First-principles data

amorphous-phase InGaZnO$_{4}$, O atom (neighbours Zn at 1.94 Å (which has 4 O), In at 2.14 Å (5 O), In at 2.14 Å (5 O), In at 2.34 Å (7 O)), melt-quench model no. 7, without defects, 1 eV smearing, energy calibration from the experimental ZnO peak position by r2SCAN with half a core hole (remark: not checked against measurements; a learned potential made the glass) -> maximum cross-section σ$_{max}$ of the 1st of 2 O K-edge absorption peaks 0.98 Mb, peak absorption cross section at the oxygen K edge (2nd peak out of 2) 1.00 Mb